At the PBEsol level, C2 Ca1 Cd1 O6 (R-3) (+0.5% equibiaxial strain in (10-10)) shows an average volume per atom of 12 A^3/atom.

At the PBEsol level, Hg2SSe (P3m1) (+3% biaxial strain in the (0001) plane) shows a lattice strain Δd/d_0 of the (0001) planes of -2.587 %.

According to SCAN, SnSi3 (R3m) (-1.5% uniaxial strain along [0001]) has a strain energy per atom of 2.667 meV per atom and a uniaxial stress (tension positive) of -2.404 GPa.

At the PBE+D3(BJ) level, Re1 S2 Se2 W1 (Pm) shows an average volume per atom of 18 A^3/atom.